ZrO₂:(Mg,Mo) in the polar Pca2₁ phase, on 6.25% and 6.25% of cation sites respectively, fully relaxed, one Zr₂₈Mg₂Mo₂O₆₄ special quasirandom structure (SQS), single-domain, x_1 along the long axis and x_3 along P, with P referenced to fluorite by r2SCAN meta-GGA (remark: not checked against measurements) => piezoelectric constant d33 -3.2 pm/V, piezoelectric constant d31 -12.7 pm/V, piezoelectric constant d32 -3.4 pm/V, piezoelectric constant d15 -7.7 pm/V, piezoelectric constant d24 9.2 pm/V, piezoelectric constant d33,f of a clamped film (along c) -6.30 pm/V
oxidation of the Si-Si bond in the silicon cluster model Si(SiH₃)F₂-SiH₃ by H₂O₂ in aqueous solution, c(etchant) = 1 mol dm⁻³, one-step oxidation, no extra explicit water molecules by r2SCAN-D4/SMD//B3LYP-D4 (remark: this method missed its lab check; a closed shell was kept, though an open one is lower) => Gibbs energy barrier at 25 °C (largest rise from the reactants or any minimum reached first) 64.9 kJ/mol, log10 of the Eyring rate per bond in s⁻¹ (25 °C, 1 mol/L of etchant) 1.4
gaseous Rh(CO)(PMe3), name: carbonyl(trimethylphosphine)rhodium by ωB97M-V//ωB97X-D3(BJ) (remark: not checked against measurements; unsure, as CCSD(T) disagrees) => vertical electron affinity 0.42 eV, adiabatic electron affinity 0.78 eV, anion vertical detachment energy 1.41 eV
C (Fd3̄m, No. 227), interstitial fluorine, in the q = +1 charge state by r2SCAN + T-matrix (remark: not checked against measurements; rough, as an atom is too loosely held to be harmonic) => lowest resonant phonon-scattering frequency (sharp or broad, from the scattering phase shifts) 2.0 THz
rhombohedral LaAlO3 (R-3c), Hf on Al's site next to interstitial H, in its lowest form at each charge by r2SCAN meta-GGA (remark: rough, as the host's stress is far from linear; the supercell may bias an open shell's anisotropy; not checked against measurements) => slope of the formation energy with tensile biaxial strain in the (001) plane (charge +1, Fermi level at the valence band top) -396 meV/%, slope of the formation energy with tensile strain under uniaxial stress along [100] (charge +1, Fermi level at the valence band top, minimum over orientations) -182 meV/%, slope of the formation energy with tensile strain under uniaxial stress along [100] (charge +1, Fermi level at the valence band top, maximum over orientations) -32 meV/%
amorphous In-Ga-Zn oxide (In:Ga:Zn = 3:1:1), O atom (bonded to 1 In and 2 Ga; 3.94 Å from the defect) at interstitial H (charge +1; as a hydroxyl; nearest metals Zn at 2.2 Å, In at 2.4 Å, In at 2.6 Å, Ga at 2.6 Å and In at 2.9 Å) by r2SCAN meta-GGA (remark: not checked against measurements; a learned potential made the glass; without the cell's charged background, about 0.2 eV higher per unit of positive charge; with the core hole its sign may differ) => initial-state O 1s binding-energy shift (relative to its element's mean in the defect-free film) -0.26 eV, initial-state O 1s binding-energy shift (relative to the same atom without the defect) 0.04 eV
β-Si₃N₄(101̄0) surface with 4.5 NH₂ groups and 4.5 NH groups per nm², etch step (*N)3Si(NH2) + HF(g) + HF(g) → (*N)3SiF + HF(g) + NH3(g) (HF replacing NH2, with a second HF as the proton's relay), computational cell spanning 1.32 nm² in the surface plane by HSE06-D3(BJ)//r2SCAN+rVV10 (remark: not checked against measurements; a proton is already shared or passed in the adsorbed state) => co-adsorption energy of both molecules before reaction (negative if bound) -1.85 eV
non-crystalline Ga-Zn oxide of metal composition Ga:Zn = 1:5, O atom (bonded to 1 Ga and 3 Zn; 2.79 Å from the defect) at an O vacancy holding one H (charge -1; as H on metal; the missing O was bonded to 2 Ga and 1 Zn; nearest metals Ga at 1.4 Å, Ga at 1.6 Å, Zn at 1.7 Å, Zn at 3.2 Å and Zn at 3.3 Å) by HSE06 on r2SCAN geometries (remark: such values missed their lab check; a learned potential made the glass; it may ionize in a larger cell; metals trap two of the electrons, and in HSE06 such forms are almost never as stable as charge +1) => quadrupole coupling C_Q of ¹⁷O 3.26 MHz
bare Ag(111), ordered monolayer of the thiol C6HF5S (R-SH → RS* + ½ H2, R = pentafluorophenyl), 3.97 molecules per nm², 2 per cell by r2SCAN+rVV10 on rev-vdW-DF2 geometries (remark: not checked against measurements) => work function of the uncoated surface 4.55 eV
wurtzite AlN (P63mc), Sc on Al's site next to a vacancy of N, charge 0, spin 1/2, about Cs symmetry, nucleus: Al with 3 N at 1.88 to 1.90 Å, 2.93 Å from the atom with the most spin by HSE06 hybrid DFT => quadrupole coupling eQVzz/h of ²⁷Al 10.7 MHz, field-gradient asymmetry η 0.32, net spin on the atom (in its Voronoi cell) 0.042 electrons, net s spin on the atom (in its PAW sphere) -0.004 electrons, net p spin on the atom (in its PAW sphere) -0.003 electrons, net d spin on the atom (in its PAW sphere) 0.006 electrons
clean monoclinic HfO₂(001) surface, surface Hf atom (bonded to 5 O and H, and to C of the adsorbate; 0.8 Å below the adsorbate-free surface's top heavy atom) beside intact adsorbed AlEt3, adsorbate coverage of 0.95 per nm² by r2SCAN ΔSCF on r2SCAN+rVV10 geometries (remark: its lab check passed, but had no case like this; the surface is metastable, as it has a lower form; its calibration, in a metal, may not carry over; at best metastable, as a reacted form is lower; less sure for a transition metal in a compound) => core-level Hf 4f7/2 binding energy (from the vacuum level of the adsorbate-free surface, calibrated to one measured line) 22.18 eV
one CO molecule on free-standing monolayer 1H-MoS2 with a vacancy of one Mo and all its six S neighbours by HSE06-D3(BJ) on r2SCAN+rVV10 geometries (remark: r2SCAN+rVV10 missed its lab check on the few such cases measured; the molecule can also react with the sheet) => adsorption energy (in its physisorption well, negative if bound) -0.227 eV